monoclinic Pt2ZrS6 (#12), isolated sheet, 1-layer by vdW-DF3-opt2 (remark: doubtful: it includes the strain energy of another functional's geometry) => heat of formation -0.78 eV atom⁻¹
rhombohedral Cu2Pt2Co (#160) by HSE06 (remark: doubtful: it includes the strain energy of another functional's geometry) => heat of formation -0.17 eV atom⁻¹
monoclinic MgNa4Ge2Se6 (#5) by SevenNet-l3i5 (machine-learned potential) => heat of formation -0.89 eV atom⁻¹
rhombohedral ordered Ba0.5Sr0.125Ca0.375Te (#166) by TM (remark: doubtful: it includes the strain energy of another functional's geometry) => heat of formation -1.78 eV atom⁻¹